With HSE06, we obtain for a vacancy of As next to a vacancy of Ga in zinc-blende GaAs [F-43m] (charge -1, spin 1/2, about Cs symmetry, nucleus: As with 4 Ga at 2.45 to 2.46 Å, 6.22 Å from the atom with the most spin) (remark: this charge is never the stable one; the isotropic part lacks core polarization; in a test radical the isotropic part was over 25% off the all-electron value) a principal HFCC A(⁷⁵As), smallest in magnitude of 31.2 MHz, a ⁷⁵As hyperfine principal component A2 (ordered by magnitude) of 32.1 MHz and a ⁷⁵As principal hyperfine coupling constant of largest magnitude of 46.5 MHz. Calculations on a hydrogen interstitial adjacent to an arsenic atom occupying a silicon lattice site in 4H-SiC (4H polytype, charge +1, spin 1/2, on the quasi-cubic site of Si, about Cs symmetry, nucleus: As with 3 C at 1.92 Å, part of the defect and with the most spin) with HSE06 (remark: this charge is never the stable one; the isotropic part lacks core polarization; in a test radical the isotropic part was over 25% off the all-electron value) yield a principal HFCC A(⁷⁵As), smallest in magnitude of 1450 MHz, a ⁷⁵As hyperfine principal component A2 (ordered by magnitude) of 1453 MHz and a ⁷⁵As principal hyperfine coupling constant of largest magnitude of 1932 MHz.